Calculations on the (010) surface plane of BaMg2S3 in Immm (7.7 Å thick layer) with DFT-PBEsol yield an electron affinity of 3.04 eV.
Calculations on the (010) surface plane of Ca2ZrSnS6 in P2_1/c (10.5 Å thick layer) with PBE0@PBE yield an electron affinity of 4.52 eV.
Calculations on the (0001) surface of MgMn2F6 in R-3 (20.3 Å film) with r2SCAN+rVV10 (remark: doubtful: the cell's symmetry or starting geometry may have kept it from a lower structure) yield an electron affinity of 4.05 eV.
Calculations on the (100) surface plane of Ca3HfZr2N6 in C2/m (14.1 Å thick layer) with r2SCAN+rVV10 yield an electron affinity of 2.56 eV.